At the DFT-HSE06 level, mercury diiodate (P21/c, #14) shows a computed minimum direct energy gap of 3.22 eV and a computed band gap with SOC of 3.03 eV.